First-principles data

r2SCAN+rVV10//rev-vdW-DF2 run on SiH on CO-precovered Rh(111) (7.9 CO/nm²), 1.01 nm² of surface per periodic cell (remark: the same calculation in rev-vdW-DF2 missed its lab check on clean surfaces; the slab's lower magnetic state isn't used) finished: formation energy w.r.t. SiH4(g) + H2(g) = -1.60 eV, ΔΔE_ads vs. clean surface (positive = weaker binding) = 0.41 eV